Simulation summary

With transition-state theory on optB88-vdW//r2SCAN+rVV10 (no better than guessing on published processes), we obtain for the initial uptake of (ethylcyclopentadienyl)(pyrrolyl)ruthenium after the inhibitor (dimethylamino)trimethylsilane (100 Pa; a layer with a one-molecule gap in each cell wherever it stays, which leaves SiOCH with none) on Cu(111) (bare) versus SiOCH, represented by methylated amorphous SiO2 with 2.8 Si–CH3 and 1.4 OH per nm² (precursor supplied at 10 Pa) (remark: r2SCAN+rVV10 missed its lab check on sticking probabilities; first steps on ideal surfaces, not a film's selectivity; one patch of a glass that a learned potential made; the limits are for a further step that takes 1 s or no time; the slab may have a lower form; this approach missed its lab check on selectivity; uptake on Cu(111) may be too high) a lower limit of log10 of the uptake rate on Cu(111) over that on SiOCH (150 °C) of 2.9, a lower limit of log10 of the uptake rate on Cu(111) over that on SiOCH (250 °C) of 0.7, a lower limit of log10 of the uptake rate on Cu(111) over that on SiOCH (350 °C) of 0.0, a upper limit of log10 of the uptake rate on Cu(111) over that on SiOCH (150 °C) of 10.0, a upper limit of log10 of the uptake rate on Cu(111) over that on SiOCH (250 °C) of 4.6 and a upper limit of log10 of the uptake rate on Cu(111) over that on SiOCH (350 °C) of 3.3.